Calculations on Na8Li3InPb4 (space group #187) with PET-MAD-S 1.6 (machine-learned potential) yield an elastic constant C44 of 9.34 GPa.